DFT results

compound; symmetry; system; method; Seebeck coefficient at 600 K (doping 1e+18 per cm³) [μV/K]; Seebeck coefficient at 600 K (doping 1e+19 per cm³) [μV/K]; Seebeck coefficient at 600 K (doping 1e+20 per cm³) [μV/K]; Seebeck coefficient at 600 K (doping 1e+21 per cm³) [μV/K]
LaY2ScSe6; R3; holes; r2SCAN+SOC; 634; 438; 256; 119
Ba3Sr3Sb2N2; P63/mmc; electrons; HSE06+SOC; -568; -372; -194; -70
ZrGeO4; I41/a; electrons; r2SCAN+SOC; -742; -543; -346; -155
PdAu2F6; P-1; electrons; HSE06+SOC; -717; -518; -321; -135